Calculated properties

## AlLaO3 (space group I4/mcm), at 2 GPa
GGA-PBEsol results
D_calc: 6.653 g/cm³
average nearest-neighbour interatomic distance: 2.016 angstrom
min. NN distance for Al: 1.892 angstrom
lab value: AlLaO3 (pseudocubic perovskite, R-3c) at ambient pressure: density 6.51 g/cm³ (single crystal, 298 K)

## PbNbSr2O6 (space group P4/mmm)
GGA-PBE results
D_calc: 6.248 g/cm³
average nearest-neighbour interatomic distance: 2.229 angstrom
cell length a: 4.216 angstrom
cell length c: 8.544 angstrom
mean bond length between the Nb site and its 6 nearest neighbours: 2.047 angstrom